{"formula": "a-In-Hf-O (In:Hf = 5:1) containing an H_i defect", "case": "155-atom cell, configuration 6", "xc": "HSE06 + transition-state theory with r²SCAN prefactors", "remark": "a learned potential made the glass; the activation energy is too high, to judge by measurements on In-Ga-Zn oxides", "E_a(D) of the defect (q = +1, 100–400 °C) [eV]": 1.65, "Arrhenius pre-exponential of the diffusivity as log10(D_0 in cm²/s), q = +1, T = 100–400 °C": 0.2}